DFT results

sphalerite-type AlN with Ca and Sn occupying 25% and 25% of the cation sublattice, respectively (zero pressure, one Al24Ca12Sn12N48 SQS) was studied in r²SCAN+rVV10, where its cell volume per cation equals 26.24 Å^3.
Within r²SCAN+rVV10, polar orthorhombic (Pca21) HfO2 with Mg on 3.12% of the cation sites and Mo on 3.12% of the cation sites (fully relaxed, one Hf30MgMoO64 SQS, uniform switching through the tetragonal P4_2/nmc structure) is found to have a V/N_cation at the transition state of 33.20 Å^3 and a computed electronic band gap (at the transition state) of 2.48 eV.